Within TASK, a single oxygen vacancy flanked by 2 N that substitute for 2 O, near the interface of amorphous Al₂O₃ on amorphous InGaZnO₄ (in the amorphous Al₂O₃, 0.4 Å away from interface 2) (remark: one site in one model; the defect moves or rebonds away from this site; includes a wider rearrangement of the stack; an unsure charge correction; the same calculation in HSE06 missed its lab check) is found to have a (+3/+2) charge transition level above the a-InGaZnO₄ VBM of 0.99 eV and a (+2/0) charge transition level above the a-InGaZnO₄ VBM of 1.91 eV.
Within HISS, nitrogen on oxygen's site with extra fluorine near the interface of amorphous SiO₂ on amorphous InGaZnO₄, model 2 (in the amorphous InGaZnO₄, 3.5 Å away from interface 1) (remark: one site in one model; the glass itself may hold the carrier; includes a wider rearrangement of the stack; an unsure charge correction; the same calculation in HSE06 missed its lab check) is found to have a (+3/+1) charge transition level above the a-InGaZnO₄ VBM of 2.57 eV and a (+3/-2) charge transition level above the a-InGaZnO₄ VBM of 2.69 eV.